Simulation summary

At the DFT-PBEsol level, Pt2IrSi3 (space group P4/mmm, #123) (remark: without LO-TO splitting) shows a highest optical phonon frequency at Γ of 325 1/cm. At the hybrid DFT (HSE06) level, MgCd4S2Te3 (space group R3m) shows a theoretical energy gap of 0.97 eV. According to DFT (r2SCAN), cubic LuH2 (under +4.5% shear between [001] and [110]) has a density of states within about 0.2 eV of the Fermi energy of 0.182 states/eV per atom, a Fermi-surface average of vF of 7.658 10⁵ m/s, a direction-averaged ωp of 5.257 eV, a direction-averaged resistivity scaling figure of merit (ρ0λ) of 13.93 10⁻¹⁶ Ω m², a strain energy of 5.539 meV/atom and a σ_shear of 3.810 GPa. At the DFT (r2SCAN) level, orthorhombic InVO4 (uniaxially strained by -1.6% along [100]) shows a longest V–neighbour distance in the first coordination sphere of 1.767 angstrom and a mean ε_trans of 0.712 %. According to DFT (LDA), V2CuC (space group R-3m, #166) (remark: doubtful: it includes the strain energy of another functional's geometry) has an E_f of -0.25 eV atom⁻¹. According to DFT-PBEsol, Be2Sn2P3Bi (space group C2, #5) has a GH of 41.15 GPa, a modulus of elasticity (Hill average) of 102.6 GPa, a ν_VRH of 0.247, a longitudinal sound velocity vl (polycrystalline) of 4.798 km/s, an aggregate shear-wave velocity VS of 2.782 km/s and a Debye temperature ΘD from the average sound velocity of 329.2 K. At the r2SCAN+rVV10 level, ordered MnFeHf0.5Zr0.5Si2 (space group C222, #21) (under +3.6% shear between [010] and [001]) shows a net magnetization of 0.97 Bohr magnetons per atom. According to mBEEF, Sr4SbTe2Cl (space group I4/mmm, #139) has an E_f of -1.87 eV atom⁻¹.